Al2O3/SiO2 (IL)/Si(001), O atom (bonded to 2 Si at 1.61 to 1.65 Å with an angle of 138°; 3.4 Å from the defect's centre; 0.8 Å into the amorphous SiO2 from the Si/SiO2 interface at the channel's lower face) at a Si dangling bond (backed by three Si) (charge 0; spin moment 1 μB; 0.7 Å into the Si from the Si/SiO2 interface at the channel's lower face) in a stack / HSE06 ΔSCF (remark: atoms' shifts narrowly missed their lab check; one small model of the interface; the mean of any spin-split line) / ΔEB(O 1s) relative to the same atom in the defect-free system -0.01 eV
amorphous SiC:H dielectric whose H atomic fraction is 42% (represented by Si40C44H60), reaction Si-Si + NH3 → Si-NH2 + H-Si of one molecule with one Si-Si bond, single representative site, bond length 2.21 Å, nearest neighbors 1 H, 2 C and 1 Si for the attacked Si and 3 C and 1 Si for the leaving Si, whose other bonds lie at 88°, 100° and 115° to the breaking bond / r²SCAN+rVV10 (remark: this method missed its lab check on reaction energies; the glass is a bond-switching model; other bonds change too; the attacked bond doesn't fully break) / ΔGr (T = 25 °C, pi = 1 bar for every gas) 1.59 eV / ΔGr (T = 400 °C, pi = 1 bar for every gas) 2.20 eV / ΔGr (T = 900 °C, pi = 1 bar for every gas) 2.97 eV
Lu-doped wurtzite GaN with Lu on 16.7% of cation sites, (0001) film, equibiaxial strain +3%, one SQS realization, cell contents Ga40Lu8N48 / r²SCAN+rVV10 (remark: not checked against measurements) / square of the thickness-mode electromechanical coupling factor kt 11.6 %
gaseous Ir(OH), name: hydroxoiridium / B2GP-PLYP-D3(BJ)//ωB97X-D3(BJ) (remark: not checked against measurements; spin-contaminated; not a one-electron transition, so may not be a spectrum's first strong band) / vertical electron affinity 1.20 eV
W(110) + 0.9 Br nm⁻² (terrace), etch step *WBr2 + *Br → WBr3(g) (the W is an adatom, and takes Br from the terrace), 1.13 nm^2 surface supercell / RPBE//r²SCAN+rVV10 (remark: not checked against measurements) / E_act 1.26 eV / reverse reaction barrier with the products still adsorbed 0.40 eV
one Li adatom on free-standing graphene with a V2(H)4 divacancy, i.e. one H bonded to each of the 4 rim atoms / rev-vdW-DF2 on r²SCAN+rVV10 geometries (remark: not checked against measurements) / cross-layer diffusion barrier starting at the landing site 0.59 eV
Ti(NH2)(HI)I2* fragmentation step giving Ti(NH2)I2* + HI* on a TiN(100) slab with an N/Ti mixed termination / harmonic transition-state theory on rev-vdW-DF2 (remark: this method missed its lab check on barriers; a bond is so stretched that an adsorbate may be little more than its pieces; the path may not begin at the reactant's pose) / log10 of the rate constant of the forward reaction in s⁻¹ at 200 °C 10.9 / log10 of the rate constant of the forward reaction in s⁻¹ at 300 °C 11.1 / log10 of the rate constant of the forward reaction in s⁻¹ at 400 °C 11.3
Cu substituting for Al at the coincidence interface of Al-terminated θ-CuAl2(001) with Ti(0001), one antisite atom per 1.08 nm², matched at 3:15 surface cells, rotated by 15°, Ti strained by 0.1% and -3.6% / RPBE (remark: the same calculation in r2SCAN missed its lab check; an idealized interface, with no sites tried inside the Ti; the partner has distorted; the interface was relaxed in a higher electronic state; the conductor would break within itself first) / change in work of separation per antisite atom (Rice–Wang), antisite on the Ti fracture surface, negative for embrittlement 0.20 eV
otherwise H-covered Si(001)-2×1, band of the Sb-H stretch of SbH2 bonded to Ge (2 modes per cell) at the reacting site after the step SbH3(g) → SbH2* + H* (at the two atoms of one dimer (bare Ge and bare Ge)), 2.4 nm² cell / rev-vdW-DF2 (remark: not checked against measurements; the product may have lower forms) / out-of-plane IR intensity per cell 10 km/mol
zinc blende GaN co-doped with 25% Mg and 25% Si on the cation sites, fully relaxed, single Ga24Mg12Si12N48 SQS / r²SCAN+rVV10 (remark: not checked against measurements) / unit-cell parameter a 4.448 Å
a 5-layer stack of WSe2 in AbA BcB AbA BaB CbC stacking, sites lettered from the bottom, anions in capitals / r²SCAN+rVV10 (remark: not checked against measurements) / mean electrostatic potential at the atomic positions in layer 2 referenced to that in layer 1 (bottom layer counted first) -38.7 mV / charge transfer (CT) in electrons from lower layer 1 to upper layer 2 1.35 ×10¹² cm⁻² / mean electrostatic potential at the atomic positions in layer 3 referenced to that in layer 2 (bottom layer counted first) 46.9 mV / charge transfer (CT) in electrons from lower layer 2 to upper layer 3 -1.46 ×10¹² cm⁻² / mean electrostatic potential at the atomic positions in layer 4 referenced to that in layer 3 (bottom layer counted first) 0.9 mV / charge transfer (CT) in electrons from lower layer 3 to upper layer 4 0.03 ×10¹² cm⁻²
reaction 12 IrSi(s) + Si3H8(g) → 3 Ir4Si5(s) + 4 H2(g) / r²SCAN+rVV10//rev-vdW-DF2 (remark: not checked against measurements) / reaction energy from total electronic energies -2.46 eV / reaction Gibbs energy at 200 °C with all gaseous species at partial pressures of 1 bar -3.59 eV / reaction Gibbs energy at 300 °C with all gaseous species at partial pressures of 1 bar -3.80 eV / reaction Gibbs energy at 400 °C with all gaseous species at partial pressures of 1 bar -4.01 eV